First-principles data

- m-HfO$_2$, Hf-site Tc, charge -1, spin 1, about C1 symmetry, nucleus: Hf with 7 O at 2.04 to 2.25 Å, 3.39 Å from the atom with the most spin: HSE06 (remark: hardly checked against measurements for such a metal; the isotropic part lacks core polarization) A_iso(¹⁷⁷Hf) 5.38 MHz, axial part (A∥ − A_iso)/2 of the ¹⁷⁷Hf hyperfine tensor 0.26 MHz
- ordered Hf₀.₅Zr₀.₅O₂ in No. 7, C_O-N_O associate, polar orthorhombic phase, Hf and Zr in alternate (001) planes, charge 0, spin 1/2, on the O site with 2 Hf and 2 Zr at a mean 2.19 Å and the O site with 2 Hf and 2 Zr at a mean 2.19 Å, about C1 symmetry, nucleus: Hf with 6 O at 2.03 to 2.39 Å and 1 C at 2.60 Å, 2.6 Å from the atom with the most spin: r²SCAN on HSE06 geometries (remark: the isotropic part lacks core polarization) A_iso(¹⁷⁷Hf) 30.8 MHz, axial part (A∥ − A_iso)/2 of the ¹⁷⁷Hf hyperfine tensor 5.87 MHz
- wurtzite AlN in P63mc, Hf on Al's site next to Zr on Al's site, charge +1, spin 1/2, about C1 symmetry, nucleus: Hf with 4 N at 2.03 to 2.08 Å, part of the defect, 3.05 Å from the atom with the most spin: HSE06 (remark: hardly checked against measurements for such a metal; the isotropic part lacks core polarization) A_iso(¹⁷⁷Hf) 35.3 MHz, axial part (A∥ − A_iso)/2 of the ¹⁷⁷Hf hyperfine tensor 23.4 MHz
- zircon-type HfSiO₄, P_Si-Ti_Hf associate, charge -1, spin 1, about Cs symmetry, nucleus: Hf with 8 O at 2.12 to 2.31 Å, 3.6 Å from the atom with the most spin: HSE06 (remark: hardly checked against measurements for such a metal; the isotropic part lacks core polarization) A_iso(¹⁷⁷Hf) 2.16 MHz, axial part (A∥ − A_iso)/2 of the ¹⁷⁷Hf hyperfine tensor 0.12 MHz
- alpha-quartz GeO₂, Hf_Ge-Hᵢ associate, charge 0, spin 1/2, about C1 symmetry, nucleus: Hf with 4 O at 1.91 to 2.02 Å, part of the defect, 3.07 Å from the atom with the most spin: PBEsol on HSE06 geometries (remark: this charge is never the stable one; the isotropic part lacks core polarization) A_iso(¹⁷⁷Hf) 65.0 MHz, axial part (A∥ − A_iso)/2 of the ¹⁷⁷Hf hyperfine tensor 4.90 MHz
- alpha-quartz SiO₂, Ge_Si-Hf_Si associate, charge -1, spin 1/2, about C1 symmetry, nucleus: Hf with 5 O at 1.92 to 2.55 Å, part of the defect, 3.14 Å from the atom with the most spin: DD-PBE0 on HSE06 geometries (remark: a lower, rearranged state exists; the isotropic part lacks core polarization) A_iso(¹⁷⁷Hf) 2.37 MHz, axial part (A∥ − A_iso)/2 of the ¹⁷⁷Hf hyperfine tensor 0.22 MHz
- θ-Al2O3 in C2/m, Hf on Al's site next to a vacancy of O, charge 0, spin 1/2, on the Al site with 6 O at a mean 1.93 Å and the O site with 3 Al at a mean 1.79 Å, about Cs symmetry, nucleus: Hf with 5 O at 2.07 to 2.27 Å, part of the defect and with the most spin: r²SCAN on HSE06 geometries (remark: hardly checked against measurements for such a metal; the orbital term is left out, and may be large; the isotropic part lacks core polarization) A_iso(¹⁷⁷Hf) 45.2 MHz, axial part (A∥ − A_iso)/2 of the ¹⁷⁷Hf hyperfine tensor -15.4 MHz
- cubic Y₂O₃, Hf_Y-N_O associate, charge -1, spin 1/2, on the Y site with 6 O at a mean 2.28 Å, about C1 symmetry, nucleus: Hf with 1 N at 2.03 Å and 5 O at 2.09 to 2.35 Å, part of the defect, 3.58 Å from the atom with the most spin: r²SCAN on HSE06 geometries (remark: hardly checked against measurements for such a metal; the isotropic part lacks core polarization) A_iso(¹⁷⁷Hf) 11.0 MHz, axial part (A∥ − A_iso)/2 of the ¹⁷⁷Hf hyperfine tensor -0.11 MHz